Simulation summary

We ran GW (G0W0@HSE06) on CdZn4SSe4 in I-4m2 and found that its theoretical direct gap E_g,dir is 2.641 eV.
When Au₂HgSiS₃Se in Cm, No. 8 is calculated with DFT (PBEsol), the theoretical direct gap E_g,dir is 0.247 eV.
When Cd3HgSe4 in P3m1 (on the lattice of Cd3HgS4) is calculated with RS-DDH, the theoretical direct gap E_g,dir is 1.242 eV.
We ran DSH on Mg₆TiO₈ in Fm3̄m, No. 225 (+1.5% uniaxial deformation along [001]) and found that its theoretical direct gap E_g,dir is 7.739 eV.